With r2SCAN, we obtain for VReFe4 (F-43m) ((001) biaxial strain, ε = +2%) (remark: doubtful) a near-Fermi-level density of states (DOS, window half-width ≈ 0.2 eV) of 0.980 states/eV per atom, a spin polarisation near the Fermi level of -35.73 %, a maximum site-projected spin moment of 2.705 μ_B, an atomic orbital magnetic moment (most magnetic element) of 0.065 μ_B, a total energy per atom referenced to zero strain of 9.329 meV atom⁻¹ and an average in-plane normal stress (+ tensile, − compressive) of 5.633 GPa.
Calculations on Cd4Bi2O (I4/mmm) with MACE-MPA-0 (machine-learned potential) (remark: without LO-TO splitting) yield a highest Γ-point phonon frequency of 315 cm^-1.